Simulation summary

Compound, Case, Method, Remark, Combined contribution of all silver atoms to the net spin magnetisation [electrons], Combined contribution of all oxygen atoms to the net spin magnetisation [electrons], Combined contribution of all titanium atoms to the net spin magnetisation [electrons]
rutile titanium dioxide, "Ag-for-Ti substitution, charge 0, spin 1/2, about D2h symmetry", PBEsol on HSE06 geometries, this charge is never the stable one, 0.34, 0.53, 0.13